Calculated properties

The reaction In(CH3)2* + F* + CH4(g) → In(CH3)3* + HF(g) at a top In atom (originally bonded to 6 F) on InF3(01-12) (1.17 nm² cell) was studied in RPBE//r2SCAN+rVV10 (remark: not checked against measurements; a state may be metastable), where its reaction energy of the ligand's uptake equals 1.80 eV.

the gas-phase reaction Mo(CO)5 + Si(NH2)4 → MoH(NHSi(NH2)3)(CO)5 (second reactant: a molecular model of an amino group; surface modeled: silicon nitride) was studied in ωB97X-D3(BJ) (remark: the product's new H bridges the metal and a ligand's carbon), where its q$_{Hirshfeld}$(Mo) in the product equals 0.33 e.

The reaction BH3 → BH2* + H* (dissociative adsorption) on uncovered Ir(111) surface (1.02 nm² supercell) was studied in RPBE//r2SCAN+rVV10 (remark: not checked against measurements; other bonds change too), where its reaction energy relative to the separated reactants equals -2.39 eV.

A full inhibitor layer of pivalic acid (bound by tBuCOOH + NH2* → C5H9O2* + NH3) on amorphous Si3N4 with 4.3 NH2 and 4.3 NH per nm² (1.16 nm² cell, 3.4 molecules per nm²) was studied in r2SCAN+rVV10 (remark: one patch of a glass that a learned potential made; the slab has a lower form), where its largest gap diameter with the least tightly bound molecule missing equals 4.2 Å, its fractional coverage based on van der Waals radii equals 0.94, its maximum pinhole diameter equals 0.9 Å and its mean thickness of the molecular layer, from the surface to each molecule's top atom equals 4.2 Å.